We ran r2SCAN meta-GGA on trigonal GeSiO4 in P3_121 and found that its valence band edge slope dE_v/dT at 300 K with fixed lattice parameters is 0.58 meV/K, its zero-point renormalization of the valence band maximum at fixed lattice parameters is 441 meV and its VB edge energy shift ΔE_v at 300 K excluding lattice expansion is 546 meV.